Calculated properties

amorphous InGaZnO₄ cooled from the melt at 3 K/ps, O atom (bonded to 2 In, 1 Ga and 1 Zn; 3.85 Å from the defect) at an O vacancy holding one H (charge -1; as H on metal; the missing O was bonded to 2 Ga and 1 Zn; nearest metals Zn at 1.4 Å, Ga at 1.4 Å, Ga at 2.0 Å, Zn at 3.4 Å and Zn at 3.7 Å); HSE06 on r2SCAN geometries (remark: such values missed their lab check; a learned potential made the glass; it may ionize in a larger cell; metals trap two of the electrons, and in HSE06 such forms are almost never as stable as charge +1); electric quadrupole coupling constant C_Q of the O-17 nucleus 1.93 MHz